Simulation summary

At the HSE06+rVV10 on r²SCAN+rVV10 geometries level, lone rhenium atom on a free-standing one-layer 1H-WS2 membrane with one vacant S column (two S atoms missing) (remark: the same calculation in r2SCAN+rVV10 missed its lab check; a second code binds it more weakly) shows a −ΔE_ads at the most stable site, relative to the free atom of 4.27 eV and a saddle-point energy for permeation relative to the free atom of -1.25 eV.

At the transition-state theory with Eckart tunneling on r²SCAN-D4//ωB97X-D3(BJ) level, the silyl-transfer reaction SiHCl3 + Si2H6 → SiH3SiCl3 + SiH4 in the gas phase (remark: not checked against measurements) shows a log10 of the high-pressure-limit rate constant (cm³ molecule⁻¹ s⁻¹) at 100 °C of -49.1, a log10 of the high-pressure-limit rate constant (cm³ molecule⁻¹ s⁻¹) at 200 °C of -41.8, a log10 of the high-pressure-limit rate constant (cm³ molecule⁻¹ s⁻¹) at 300 °C of -37.1 and a log10 of the high-pressure-limit rate constant (cm³ molecule⁻¹ s⁻¹) at 400 °C of -33.7.

According to optB88-vdW//rev-vdW-DF2, loss of one H atom from adsorbed SiH2I to the surface, forming SiHI* and H*, on Si-terminated NiSi2(111) (remark: not checked against measurements) has a reaction energy at infinite separation of the adsorbed species of 0.17 eV.

At the ωB97X-D3(BJ) level, gaseous SnMe3(OSiH3) (name: trimethyl(siloxo)tin) shows a Sn–C distance (center to ligand) of 2.125 Å, a d(Sn–O) of 1.983 Å, a θ_min(C–Sn–C) of 113 degrees, a maximum C-Sn-C angle of 114 degrees, a minimum bond angle θ(C–Sn–O) of 103 degrees and a widest C–Sn–O angle of 105 degrees.

At the r²SCAN+rVV10 level, GaMe3 adsorbed on Ir(111), with a quarter layer of O in fcc hollows (2×2) (coverage 0.98 per nm², intact) (remark: at best metastable, as a reacted form is lower in r2SCAN+rVV10) shows an E_def(surface) of 0.02 eV, an adsorbate strain energy (distortion/interaction analysis) of 0.20 eV, an interaction energy of the deformed adsorbate and surface of -1.19 eV and an E_ads,nl (nonlocal dispersion part of the adsorption energy) of -0.61 eV.

According to scalar-relativistic MP2, an isolated pair of neutral F and Ti atoms (lowest electronic state found, relative to the separate atoms) (remark: not checked against measurements) has an interaction energy ΔE_int at 0.4 Å of 881.3 eV, an interaction energy ΔE_int at 0.45 Å of 645.8 eV, an interaction energy ΔE_int at 0.5 Å of 470.0 eV, an interaction energy ΔE_int at 0.6 Å of 247.8 eV, an interaction energy ΔE_int at 0.7 Å of 135.9 eV and an interaction energy ΔE_int at 0.8 Å of 77.90 eV.

According to DFT-HSE06, interstitial-type H defect near the boundary of non-crystalline SiO2 on non-crystalline InGaZnO4 (depth of 1.0 Å in amorphous InGaZnO4 from interface 1, 1 O neighbor(s) in charge state +1, 2 Ga neighbor(s) in charge state -1) (remark: one site in one model; one charge is only metastable; this method missed its lab check) has an ε(+1/-1) − E_VBM, a-SiO2 of 4.15 eV and an EC − Et (+1/-1, a-SiO2) of 3.32 eV.

According to HSE06 on r²SCAN geometries, an O atom (bonded to 4 In; 3.11 Å from the defect) at an O vacancy (charge +2; the missing O was bonded to 3 In and 1 Zn; nearest metals In at 2.4 Å, In at 2.5 Å, In at 2.6 Å, Zn at 2.8 Å and In at 3.5 Å) in amorphous In-Ga-Zn oxide (In:Ga:Zn = 3:1:2) (remark: such values missed their lab check; a learned potential made the glass) has an oxygen-17 quadrupolar coupling C_Q of 2.68 MHz.